{"compound": "vacant O site near the boundary between non-crystalline Al2O3 and non-crystalline SiO2", "system": "6.1 Å into the amorphous SiO2 from interface 1, total charge 0, reaction: among the atoms of Si-Si + a free H atom, a step that forms Si-H", "method": "HSE06", "remark": "one path at one site in one model; a more direct path may be much lower; not checked against measurements", "energy of the transition state relative to the neutral site alone and a free H atom [eV]": 0.08}